Task: estimate the ωB97M-V/SMD//B3LYP-D4 result for aqueous HF etching of the Hf–O bond of Hf(OH)3-OY(OH)2(H2O) (cluster model of doped/mixed HfO2) (extra explicit waters: 3, etchant: 1 M, path: new group binds to the metal first) (remark: this method missed its lab check; a structure keeps a stray imaginary mode; includes the metal's uptake of water; the metal may hold too few waters; forms with a further bridge, which can be much lower, were left out).
Answer: electronic energy of the pre-cleavage intermediate bearing a new non-water ligand on the metal, referenced to the free reactants -233.1 kJ mol⁻¹